When Al substituting for Zn in CsRb3Zn2Sn2 [Pm] (1 in 8) is calculated with MACE-MPA-0 (machine-learned potential) (remark: doubtful: it relaxed to a cell whose proportions differ from the given one's by over 8%), the substitutional energy is 0.28 eV.
When Ag substituting for Ti in TiMoMn4 [F-43m] (1 in 4) is calculated with DFT-HSE06, the substitutional energy is 1.82 eV.
When an Y_Sc center in ScRh3B4 [P6_3/m] (site fraction 1/4) is calculated with DFT (LDA) (remark: doubtful: it includes the strain energy of another functional's geometry), the substitutional energy is 0.75 eV.
When Zn substituting for Al (11-fold site) in MgPtAl5 [P4/mmm] (1 in 20) is calculated with r²SCAN+SOC (remark: doubtful), the substitutional energy is 0.19 eV.
We ran DFT-r2SCAN on a C_S center (site 1 of 2) in 4H-ZnS (site fraction 1/16) and found that its substitutional energy is 6.35 eV.
When Zr substituting for Hf (site 1 of 3) in Hf5Rh4Zn [P4/mmm] (1 in 20) is calculated with PET-MAD-S 1.6 (machine-learned potential), the substitutional energy is 0.13 eV.
We ran DFT-PBEsol on a Ga_Zn center (11-fold site) in Ir2AuZn4 [Cmmm] (site fraction 1/16) and found that its substitutional energy is -0.49 eV.
When a Ta_Ti center in Hf2TiSiC4 [P3m1] (site fraction 1/4) is calculated with PET-OMat-S (machine-learned potential), the substitutional energy is -0.12 eV.